We ran r2SCANh on TlY<sub>2</sub>CuS<sub>4</sub> (Cmcm) and found that its computed band gap E<sub>g</sub> is 1.58 eV.